Simulation summary

| formula | symmetry | theory | result |
|---|---|---|---|
| Mg5Ag6Ge | Immm, #71 | r2SCAN | silver 4d occupation number per atom 9.9; silver 4d band centre (filled states only, Fermi level at zero) -5.51 eV; germanium 4s occupation number per atom 1.8; germanium 4s band centre (filled states only, Fermi level at zero) -8.45 eV; germanium 4p occupation number per atom 3.6; germanium 4p band centre (filled states only, Fermi level at zero) -3.34 eV |
| KSnAsTe3 | P21/m, #11 | r2SCAN+rVV10 | tellurium 5p occupation number per atom 4.4; DOS-weighted average of E − E_VBM over occupied Te 5p states -2.78 eV |
| VRu2Zn | Cmcm | r2SCAN | vanadium 3d occupation number per atom 3.8; vanadium 3d band centre (filled states only, Fermi level at zero) -2.52 eV; ruthenium 4d occupation number per atom 7.5; ruthenium 4d band centre (filled states only, Fermi level at zero) -2.52 eV; zinc 3d occupation number per atom 9.9; zinc 3d band centre (filled states only, Fermi level at zero) -7.04 eV |
| CrMnRhGe | F-43m, #216 | r2SCAN | chromium 3d occupation number per atom 5.2; chromium 3d band centre (filled states only, Fermi level at zero) -2.76 eV; manganese 3d occupation number per atom 5.5; manganese 3d band centre (filled states only, Fermi level at zero) -3.47 eV; rhodium 4d occupation number per atom 8.4; rhodium 4d band centre (filled states only, Fermi level at zero) -3.56 eV |
| LaMn5P3 | Cmcm | r2SCAN | phosphorus 3p occupation number per atom 4.0; phosphorus 3p band centre (filled states only, Fermi level at zero) -4.59 eV |
| Sc2BiS | R3m, #160 | r2SCAN | scandium 3d occupation number per atom 2.0; scandium 3d band centre (filled states only, Fermi level at zero) -2.35 eV; bismuth 6s occupation number per atom 1.7; bismuth 6s band centre (filled states only, Fermi level at zero) -10.95 eV; bismuth 6p occupation number per atom 3.8; bismuth 6p band centre (filled states only, Fermi level at zero) -2.44 eV |
| La2CoCu3As4 | P-4m2, #115 | r2SCAN | lanthanum 5d occupation number per atom 2.2; lanthanum 4f occupation number per atom 0.2; lanthanum 4f band centre (filled states only, Fermi level at zero) -1.91 eV; cobalt 3d occupation number per atom 7.9; cobalt 3d band centre (filled states only, Fermi level at zero) -2.07 eV; copper 3d occupation number per atom 9.7 |
| MoO2(TeO3) | Cc, #9 | r2SCAN | oxygen 2p occupation number per atom 4.8; DOS-weighted average of E − E_VBM over occupied O 2p states -2.69 eV |
| MnNiRh14 | P4/mmm | r2SCAN | manganese 3d occupation number per atom 5.5; manganese 3d band centre (filled states only, Fermi level at zero) -2.98 eV; nickel 3d occupation number per atom 8.7; nickel 3d band centre (filled states only, Fermi level at zero) -2.12 eV; rhodium 4d occupation number per atom 8.2; rhodium 4d band centre (filled states only, Fermi level at zero) -3.04 eV |
| Li4Cu3Mn(PO4)4 | Pm | r2SCAN+U | oxygen 2p occupation number per atom 5.1; DOS-weighted average of E − E_VBM over occupied O 2p states -4.32 eV |
| SrGaUO5 | C2/c, #15 | r2SCAN+U | uranium 5f occupation number per atom 2.5; DOS-weighted average of E − E_VBM over occupied U 5f states -1.57 eV; oxygen 2p occupation number per atom 4.8; DOS-weighted average of E − E_VBM over occupied O 2p states -2.92 eV |
| BaPt4Sb6 | C2/c, #15 | r2SCAN+rVV10 | antimony 5p occupation number per atom 3.4; DOS-weighted average of E − E_VBM over occupied Sb 5p states -3.52 eV |
| Sc8PTe3S3 | R-3m, #166 | r2SCAN | scandium 3d occupation number per atom 2.0; scandium 3d band centre (filled states only, Fermi level at zero) -2.68 eV; phosphorus 3p occupation number per atom 4.1; phosphorus 3p band centre (filled states only, Fermi level at zero) -3.67 eV; tellurium 5s occupation number per atom 1.7; tellurium 5s band centre (filled states only, Fermi level at zero) -12.44 eV |
| Sc6RuTe2 | P-62m, #189 | r2SCAN | tellurium 5p occupation number per atom 4.6; tellurium 5p band centre (filled states only, Fermi level at zero) -4.65 eV |
| Sc6FeCo | I4/mmm | r2SCAN | scandium 3d occupation number per atom 1.9; scandium 3d band centre (filled states only, Fermi level at zero) -1.16 eV; iron 3d occupation number per atom 7.0; iron 3d band centre (filled states only, Fermi level at zero) -1.32 eV; cobalt 3d occupation number per atom 7.9; cobalt 3d band centre (filled states only, Fermi level at zero) -1.95 eV |
| RbCuH2F8 | C2/m | r2SCAN | rubidium 4p occupation number per atom 6.0; DOS-weighted average of E − E_VBM over occupied Rb 4p states -6.10 eV; copper 3d occupation number per atom 8.4; DOS-weighted average of E − E_VBM over occupied Cu 3d states -4.92 eV; hydrogen 1s occupation number per atom 0.3; DOS-weighted average of E − E_VBM over occupied H 1s states -4.96 eV |
| TiZn2Sn | P4/mmm | r2SCAN | tin 5p occupation number per atom 3.5; tin 5p band centre (filled states only, Fermi level at zero) -4.10 eV |
| Y6Pd2In | Immm, #71 | r2SCAN | indium 5p occupation number per atom 2.6; indium 5p band centre (filled states only, Fermi level at zero) -1.78 eV |
| Ba3RhSn3 | C2/m, #12 | r2SCAN | barium 5p occupation number per atom 6.0; barium 5p band centre (filled states only, Fermi level at zero) -13.98 eV; rhodium 4d occupation number per atom 8.6; rhodium 4d band centre (filled states only, Fermi level at zero) -1.95 eV; tin 5s occupation number per atom 1.6; tin 5s band centre (filled states only, Fermi level at zero) -7.06 eV |
| TaV3Ga2C2 | P3m1, #156 | r2SCAN | gallium 4p occupation number per atom 2.3; gallium 4p band centre (filled states only, Fermi level at zero) -3.45 eV; carbon 2p occupation number per atom 3.3; carbon 2p band centre (filled states only, Fermi level at zero) -4.78 eV |
| NaZn2(SeO3)2(OH) | Pnma, #62 | r2SCAN | oxygen 2p occupation number per atom 5.0; DOS-weighted average of E − E_VBM over occupied O 2p states -2.82 eV |
| V (vanadium) | Fd-3m, #227 | r2SCAN | vanadium 3d occupation number per atom 4.0; vanadium 3d band centre (filled states only, Fermi level at zero) -1.14 eV |
| La2Pt4GaAl | P-3m1 | r2SCAN | lanthanum 5d occupation number per atom 2.0; lanthanum 5d band centre (filled states only, Fermi level at zero) -2.95 eV; lanthanum 4f occupation number per atom 0.2; lanthanum 4f band centre (filled states only, Fermi level at zero) -2.40 eV; platinum 5d occupation number per atom 9.0; platinum 5d band centre (filled states only, Fermi level at zero) -3.52 eV |
| UB2O6 (uranyl metaborate) | C2/c, #15 | r2SCAN+rVV10 | oxygen 2p occupation number per atom 4.6; DOS-weighted average of E − E_VBM over occupied O 2p states -2.71 eV |
| TlFeS2 | C2/m, #12 | r2SCAN | thallium 6s occupation number per atom 1.9; DOS-weighted average of E − E_VBM over occupied Tl 6s states -4.44 eV; thallium 6p occupation number per atom 0.9; iron 3d occupation number per atom 6.3; DOS-weighted average of E − E_VBM over occupied Fe 3d states -3.49 eV; sulfur 3p occupation number per atom 4.7 |
| ScNi15Al4 | P4/mmm, #123 | r2SCAN | scandium 3d occupation number per atom 2.1; scandium 3d band centre (filled states only, Fermi level at zero) -2.60 eV; nickel 3d occupation number per atom 8.9; nickel 3d band centre (filled states only, Fermi level at zero) -2.04 eV; aluminum 3p occupation number per atom 2.4; aluminum 3p band centre (filled states only, Fermi level at zero) -4.34 eV |
| SrPdZrS3 | P21/m | r2SCAN | palladium 4d occupation number per atom 9.2; palladium 4d band centre (filled states only, Fermi level at zero) -3.09 eV; zirconium 4d occupation number per atom 2.7; sulfur 3p occupation number per atom 4.9; sulfur 3p band centre (filled states only, Fermi level at zero) -4.17 eV |
| SrLu2F8 | C2/m, #12 | r2SCAN | lutetium 5d occupation number per atom 0.9; DOS-weighted average of E − E_VBM over occupied Lu 5d states -3.05 eV; lutetium 4f occupation number per atom 14; DOS-weighted average of E − E_VBM over occupied Lu 4f states -0.45 eV; fluorine 2p occupation number per atom 5.6; DOS-weighted average of E − E_VBM over occupied F 2p states -2.17 eV |
| Y4SiCSb | Cmcm | r2SCAN | yttrium 4d occupation number per atom 2.0; silicon 3p occupation number per atom 3.4; silicon 3p band centre (filled states only, Fermi level at zero) -2.14 eV; carbon 2p occupation number per atom 3.3; carbon 2p band centre (filled states only, Fermi level at zero) -2.72 eV; antimony 5s occupation number per atom 1.5 |
| Ba2Ag3Al5 | Ibam, #72 | r2SCAN | barium 5p occupation number per atom 6.0; barium 5p band centre (filled states only, Fermi level at zero) -13.37 eV; silver 4d occupation number per atom 9.8; silver 4d band centre (filled states only, Fermi level at zero) -5.27 eV; aluminum 3p occupation number per atom 2.5; aluminum 3p band centre (filled states only, Fermi level at zero) -2.39 eV |
| Gd3(BO3)2F3 | C2/c, #15 | r2SCAN | oxygen 2p occupation number per atom 4.9; DOS-weighted average of E − E_VBM over occupied O 2p states -2.52 eV; fluorine 2p occupation number per atom 5.6; DOS-weighted average of E − E_VBM over occupied F 2p states -3.21 eV |
| Y8Sn5P | I-4, #82 | r2SCAN | yttrium 4d occupation number per atom 2.0; yttrium 4d band centre (filled states only, Fermi level at zero) -2.25 eV; tin 5s occupation number per atom 1.3; tin 5s band centre (filled states only, Fermi level at zero) -7.55 eV; tin 5p occupation number per atom 3.2; tin 5p band centre (filled states only, Fermi level at zero) -2.11 eV |